- Fe$_{6}$ZrGe$_{4}$ (R$\bar{3}$m): r²SCAN+DMFT at 600 K with a fixed double counting, paramagnetic charge gap of the paramagnetic DMFT solution 0.0 eV, instantaneous local moment (DFT+DMFT) 2.192 μB, long-time μ$_{loc}$ (DMFT) 1.49 μB